Calculated properties

crystal; case; method; remark; result
HfO2/SiO2 on Si(110); "Si dangling bond (backed by three Si, a centre of the Pb family) (charge +1; 1.2 Å into the Si from the Si/SiO2 interface at the channel's lower face; nearest its centre are Si at 0.0 Å, Si at 2.3 Å and Si at 2.3 Å) in a stack"; PBEsol on HSE06 geometries; "atoms' shifts narrowly missed their lab check; one small model of the interface"; "mean defect-induced chemical shift of the silicon 2p binding energy (initial state, 2 atoms at 3.4 Å from the defect centre) 0.46 eV; defect-induced initial-state ΔE_B(Si 2p) for one atom at a distance of 3.5 Å from the defect center 0.34 eV; change in Si 2p binding energy on introducing the defect (initial-state model, 3-atom average for the lower-valued of 2 kinds of site 3.8 Å from the defect centre) 0.32 eV; initial-state Si 2p core-level shift (CLS) in binding energy due to the defect for a single atom at 3.8 Å from its centre (higher in value of 2 inequivalent sites there) 0.40 eV; change in Si 2p binding energy on introducing the defect (initial-state model, 2-atom average for the lower-valued of 2 kinds of site 4.0 Å from the defect centre) 0.28 eV; initial-state Si 2p core-level shift (CLS) in binding energy due to the defect for a single atom at 4.0 Å from its centre (higher in value of 2 inequivalent sites there) 0.38 eV"
gas-phase dissociative ionization e⁻ + InCl(NEtMe) → In(NEtMe)⁺ + Cl + 2 e⁻; -; CCSD(T)//ωB97X-D3(BJ); not checked against measurements; thermochemical threshold at 0 K 9.23 eV
amorphous Ga-Zn-O with Ga:Zn = 5:1; "Ga atom (bonded to 5 O; 3.89 Å from the defect) at an O vacancy holding one H (charge +1; as H on metal; the missing O was bonded to 3 Ga; nearest metals Ga at 1.8 Å, Ga at 2.2 Å, Ga at 2.4 Å, Ga at 3.3 Å and Ga at 3.5 Å)"; r2SCAN; "such values missed their lab check; a learned potential made the glass"; "⁷¹Ga NMR quadrupolar coupling parameter C_Q 11.2 MHz; EFG tensor asymmetry 0.56"
product complex of the gas-phase reaction Zr(N(CH3)2)4 + SiH(NH2)3 → ZrH(N(CH3)2)3 + Si(NH2)3(N(CH3)2); "singlet; second reactant: a molecular model of a hydride on nitride; surface modeled: silicon nitride"; PW6B95-D3(BJ)//ωB97X-D3(BJ); not checked against measurements; ΔH(298 K) relative to separated reactants -61.0 kJ/mol
Si; N at a substitutional site, spin magnetic moments of 0 and 1 μB in charge states +1 and 0, respectively; r2SCAN; "the carrier changes its orbital on the way; from an extrapolated curve; such barriers missed their lab check, and real ones can be far lower"; "ΔE_b for hole capture, q = 0 (classical, from potential energy curves along the configuration coordinate) 0.10 eV; hole capture barrier from Marcus theory (initial charge state 0) 0.02 eV"
NF3/a-SiO2 with 4.1 surface OH groups per nm²; non-dissociative adsorption, θ = 0.69 nm⁻²; r²SCAN+rVV10; "one small patch, and a learned potential made the glass; the surface is metastable, as it has a lower form; at best metastable, as a reacted form is lower in r2SCAN+rVV10"; "Q_Bader(adsorbate), net -0.02 e; adsorbate-induced shift of the vacuum level -0.02 eV"
interstitial O in amorphous In-Ga-Zn oxide (In:Ga:Zn = 1:1:2); at a site where it rests at charge 0 as a peroxide ion, with O bonded to Ga at 1.94 Å, Zn at 1.98 Å, Zn at 2.24 Å, and O bonded to Zn at 2.09 Å, Zn at 2.22 Å, Fermi level at the conduction band minimum, against ½O2; DD-PBE0; "a learned potential made the glass; not checked against measurements, and a related check on crystals missed; one site in one model"; "formation energy in charge state 0 0.85 eV; formation energy in charge state -2 -2.22 eV"
PbTiO3 with the perovskite structure; film orientation (001), biaxial strain +2%, space group Amm2 (No. 38), pseudocubic frame with a ≤ b; r²SCAN+rVV10; not checked against measurements; "unit-cell edge length a 4.066 angstrom; b 4.066 angstrom; lattice parameter c 3.838 angstrom; cell volume divided by the number of formula units 63.45 Å³; average bond angle at the anions bridging octahedra 165.2 deg"
Ru(0001), with a quarter layer of O in hcp hollows (2×2); reaction aniline → C6H7N* (in which its C bonds to the surface's O), 1.01 nm² cell; optB88-vdW//r²SCAN+rVV10; not checked against measurements; reaction energy to the adsorbed products relative to the separated reactants (annealed surface) -1.31 eV
(0001)-oriented α-Al2O3 with its surface hydroxylated to 15.3 bridging OH per nm²; "N atom (in a molecule with no bond to the surface; bonded to 2 H and C; accepting an H bond from O) of intact adsorbed aniline, at a coverage of 0.73/nm²"; r²SCAN ΔSCF on r²SCAN+rVV10 geometries; -; N 1s binding energy (referenced to the vacuum level of the adsorbate-free surface, calibrated to one measured line) 404.77 eV
baddeleyite-type HfO2; interstitial Mo, spin magnetic moments of 1 and 2 μB in charge states +5 and +4, respectively; HSE06; "the spin is unsure; an unsure charge correction"; "ΔQ in the one-dimensional configuration coordinate diagram (+5/+4) 1.98 amu^½ Å; maximum ionic displacement between the +5 and +4 charge states 0.10 angstrom"
free-standing ZrO2 slab (parent phase: monoclinic P21/c, orientation: (110), cation layers: 8); 1 O per face in a 39 Å² surface unit cell, each replaced with 2 Cl; one-shot HSE06 on r²SCAN+rVV10 orbitals and geometries; "not checked against measurements; the k-mesh can miss a band edge"; "ionization energy averaged over both surfaces 9.07 eV; average electron affinity (EA) of the top and bottom surfaces 4.12 eV; calculated band-gap energy (counting any surface states) 4.96 eV"
low-density a-InGaZnO4 (ρ = 4.75 g/cm³); "O atom (bonded to 1 Ga and 3 Zn; 3.38 Å from the defect) at interstitial H (charge -1; as a hydroxyl; nearest metals Ga at 2.3 Å, Zn at 2.4 Å, In at 2.6 Å, Zn at 2.9 Å and In at 3.0 Å)"; LAK on r²SCAN geometries; "such values missed their lab check; a learned potential made the glass; metals trap two of the electrons, and in HSE06 such forms are almost never as stable as charge +1"; C_Q(¹⁷O) -1.43 MHz
GaAs; interstitial Cu, best-case growth conditions for incorporation, μ_Cu = 0 eV with the elemental standard state as zero; r²SCAN with HSE06 band edges; "a lower state may be missing; not checked against measurements"; "E_form at the VBM (q = +1) 1.00 eV; E_form at the VBM (q = -1) 4.41 eV; E_form (E_F at midgap) 1.68 eV"
amorphous In-Ga-O with In:Ga = 3:1; "O atom (bonded to 3 In; 2.55 Å from the defect) at an O vacancy holding one H (charge -1; as H on metal; the missing O was bonded to 3 In and 1 Ga; nearest metals Ga at 1.3 Å, In at 1.7 Å, In at 2.6 Å, In at 2.6 Å and In at 3.7 Å)"; r2SCAN; "not checked against measurements; a learned potential made the glass; metals trap two of the electrons, and in HSE06 such forms are almost never as stable as charge +1; without the cell's charged background, about 0.2 eV higher per unit of positive charge; with the core hole its sign may differ"; "initial-state chemical shift of the O 1s binding energy from its mean in the defect-free film 0.14 eV; initial-state O 1s core-level binding energy shift relative to the same atom in the defect-free structure 0.25 eV"
loss of one H atom from adsorbed CH3CNHCH to the Rh(111) surface, leaving CH3CNHC* and H*; -; rev-vdW-DF2; -; "C-H separation at the saddle point for the dissociating bond 1.57 angstrom; modulus of the imaginary harmonic frequency of the transition structure on a rigid slab 797 cm^-1; q_Bader(ads) at the TS -0.16 e; change in forward activation energy on including zero-point energy -0.17 eV"
organosilicate glass (SiCOH) with one methyl group to three Si (modelled as Si30C10O55H30); one NH3 molecule, at one cell's bottleneck, centred 1.25 Å from the nearest atom of the undisturbed glass, closest contact H to O 2.10 Å, at the transition state; r²SCAN+rVV10; "the glass is a bond-switching model; a lower path may be missing"; "highest harmonic normal-mode frequency of the gas species with the glass network fixed 3590 cm^-1; harmonic wavenumber ν̃ of the 2nd highest guest mode in a rigid glass matrix 3560 cm^-1; 3rd highest harmonic vibrational wavenumber of the guest in the rigid glass 3440 cm^-1; 4th largest harmonic wavenumber of the guest species with the host immobilized 1650 cm^-1; 5th largest harmonic wavenumber of the guest species with the host immobilized 1620 cm^-1; 6th largest harmonic wavenumber of the guest species with the host immobilized 1060 cm^-1"
a free-standing (110) film of 3 cation layers cut from zinc blende (F-43m) GaN; indexed on a 4.5 × 4.5 × 4.5 Å cell, bare; r²SCAN+rVV10; "not checked against measurements; the k-mesh can miss a band edge"; "ionization energy averaged over both surfaces 5.78 eV; average electron affinity (EA) of the top and bottom surfaces 4.23 eV; calculated band-gap energy (counting any surface states) 1.55 eV"
amorphous In-Ga-Zn oxide (In:Ga:Zn = 1:3:2); O atom (bonded to 1 Ga and 2 Zn at 1.79 to 1.92 Å), defect-free, quenched sample 3; r²SCAN with semicore states; "such values missed their lab check; a learned potential made the glass"; C_Q(¹⁷O) 4.61 MHz
W_Mo in the first atomic plane of stepped Mo(321); -; r²SCAN+rVV10 on rescaled rev-vdW-DF2 geometries; the same calculation in rev-vdW-DF2 missed its lab check on pure metals; "W_Mo defect formation energy with chemical potentials from solid W and solid Mo 0.37 eV; segregation energy relative to the equivalent site 4.0 Å below the surface (negative if this site is favored) 0.36 eV"
the gas-phase reaction MoCl4(OH) → MoCl4 + OH; -; a collision-limit estimate on PBE0-D3(BJ); not checked against measurements; "log10 of the upper-bound first-order rate constant (s⁻¹) in the high-pressure limit at 200 °C -8.8; log10 of the upper-bound first-order rate constant (s⁻¹) in the high-pressure limit at 300 °C -4.3; log10 of the upper-bound first-order rate constant (s⁻¹) in the high-pressure limit at 400 °C -1.2"
wurtzite-type Al0.67Sc0.33N with boron substituted on 8.33% of the cation sites; zero stress, one Al28Sc16B4N48 special quasirandom structure (SQS); PBEsol; the same calculation in r2SCAN+rVV10 missed its lab check; "ε_xx^∞ (x ⊥ c) 5.59; high-frequency relative permittivity ε_∞ along c 5.90"
AlN in the NaCl (B1) structure containing 16.7% boron on the metal sites; zero stress, one Al40B8N48 special quasirandom structure (SQS); r2SCAN; the same calculation in r2SCAN+rVV10 missed its lab check; energy relative to the wurtzite phase 426.6 meV per formula unit
bare TiN(100); ordered monolayer of the thiol C4H10S (R-SH → RS* + ½ H2, R = butyl); optB88-vdW on rev-vdW-DF2 geometries; "not checked against measurements; a small difference, which magnifies errors"; "energy change per molecule added on taking the packing density from 3.20 to 3.74 per nm² (negative if energy is released) -1.3 eV; energy change per molecule added on taking the packing density from 3.74 to 4.48 per nm² (negative if energy is released) -1.7 eV"
coherent epitaxial Co film on Pt(111); -; PBEsol; the same calculation in r2SCAN+rVV10 missed its lab check on wetting; "per-atom energy of deposited monolayer 1 relative to the unstrained bulk metal (negative if the film wets the substrate) 0.47 eV; energy change per atom on transferring metal from its unstrained bulk to monolayer 2 0.12 eV; energy change per atom on transferring metal from its unstrained bulk to monolayer 3 0.37 eV; Δγ = (E_ML/sub − E_sub − N E_bulk)/A 1.13 J m-2; adsorption energy per atom of the first monolayer, free-atom reference (positive = exothermic) 5.35 eV; burial energy per atom of the first monolayer, below the substrate's top layer -0.72 eV"
hexagonal BN; boron–nitrogen divacancy, at the measured lattice, charge 0, atom: B with 2 N at 1.44 to 1.49 Å and 1 B at 1.94 Å, 1.3 Å from the defect; PBEsol ΔSCF on r²SCAN geometries; such values missed their lab check, which had only other elements; B 1s BE shift vs. pristine crystal -0.20 eV
Bi-doped anatase TiO2 with 2 Bi substituting for Ti and 1 oxygen vacancy per 12 formula units; minimum-energy configuration among those examined, symmetry P1, at zero applied stress, ideal anatase axes ordered a ≤ b; r²SCAN+rVV10; "this method missed its lab check; the anatase cell is partly reconstructed"; "soft-mode frequency along the a axis 266 cm^-1; soft TO mode frequency for E ∥ b 465 cm^-1; soft-mode frequency along the c axis 272 cm^-1; a-axis soft-mode contribution normalized to the a-axis ionic dielectric constant 0.13; ratio of the soft-mode dielectric strength to the ionic permittivity along b 0.14; Δε_soft/ε_ion along c 0.10"
H3PO4-facilitated splitting of the Si–N linkage of Si(NH2)2(OH)-NH2 (a molecular model of silicon nitride) by water in aqueous media; 3 additional explicit water molecules, 1 M etchant, associative mechanism, second alternative to the lowest pathway found; r²SCAN-D4/SMD//B3LYP-D4; "this method missed its lab check; ωB97M-V's Si-N barriers are far below those from measured etch rates"; Gibbs free energy of activation ΔG‡ at 25 °C for the greatest climb from the reactants or any previously reached minimum 35.0 kJ/mol
amorphous InGaZnO_x (In/Ga/Zn molar ratio 10/1/1); "O atom (neighbours Ga at 1.87 Å (which has 4 O), In at 2.07 Å (5 O), In at 2.09 Å (3 O); 3.29 Å from the defect) at an O vacancy (charge +1; the missing O was bonded to 3 In; nearest metals In at 1.7 Å, In at 2.2 Å, In at 2.3 Å, In at 3.2 Å and In at 3.6 Å)"; r2SCAN; "a learned potential made the glass; this form is never the stable one in HSE06"; "s-like net spin within the atom's PAW radius 0.004 electrons; p-projected spin density integrated over the atomic PAW sphere 0.048 electrons"
single interstitial Cu atom in a-W4N; relaxed from the largest voids, site-averaged; PBEsol on r²SCAN geometries; "not checked against measurements; a learned potential made the glass; the glass settled further at some sites"; formation energy with μ_Cu = E(bulk Cu) 1.09 eV
amorphous InGaZnO_x (In/Ga/Zn molar ratio 2/1/1); "H atom (neighbours Zn at 1.68 Å (which has 3 O), Ga at 1.70 Å (4 O); nearest O at 2.44 and 2.52 Å; H at 1.94 Å) at an O vacancy holding two H (charge +1; as two H on metals; the missing O was bonded to 1 In, 1 Ga and 1 Zn; nearest metals Zn at 1.7 Å, Ga at 2.0 Å, In at 2.3 Å, Ga at 2.8 Å and Zn at 3.6 Å)"; r2SCAN; "a learned potential made the glass; the structure isn't a minimum in HSE06; this form is never the stable one in HSE06"; s-like net spin within the atom's PAW radius 0.098 electrons
zircon-type HfSiO4; Al at the Si position, charge -1, atom: Si with 4 O at 1.62 to 1.63 Å, 3.6 Å from the defect; PBEsol ΔSCF on r²SCAN geometries; "such values missed their lab check; the frozen core may make Si's shifts 10 to 20% too large"; Si 2p BE shift vs. pristine crystal -0.26 eV